compound & space group & system & method & E$_{vac}$ − E$_{F}$ [eV] \\
\hline
AgBiSr & Pnma & (010) face, d$_{slab}$ = 9.9 Å & AM05 & 3.1 \\
CHf$_{2}$N$_{3}$Nb$_{2}$ & P2/m & (110) face, d$_{slab}$ = 10.7 Å & PBEsol & 3.7 \\